## Hg2GeO4 in Fddd, (010) surface, ending in 2 O over Hg
r2SCAN results
vertical relaxation of surface oxygen (negative towards the centre of the slab): 0.02 Å